3C-SiC [F-43m], Rh on Si's site, 3C polytype, charge 0, spin 1/2, about C3v symmetry, nucleus: C with 4 Si at 1.88 to 1.89 Å, 4.78 Å from the atom with the most spin, mean of 3 alike by hybrid DFT (HSE06) -> principal ¹³C hyperfine value (smallest in size) 17.4 MHz, principal ¹³C hyperfine value (middle in size) 17.4 MHz, principal ¹³C hyperfine value (largest in size) 20.9 MHz, core-polarization part of the isotropic ¹³C hyperfine coupling -0.81 MHz